Calculated properties

According to r²SCAN with HSE06 band edges + a polaron self-interaction correction, interstitial Na in ZrO2 in Pca21 (remark: the carriers may be the host's own; a lower state may be missing; the host's gap may be too narrow; the carriers probably lie mostly on the host's atoms) has a (1+/0) CTL above the VBM of 4.85 eV and a (1+/0) CTL below the CBM of 0.65 eV. According to DD-RSH-CAM, substitutional aluminum on the molybdenum site in 2H-MoS2 (remark: this method missed its lab check) has a (0/1-) CTL above the VBM of 0.35 eV and a (0/1-) CTL below the CBM of 1.12 eV.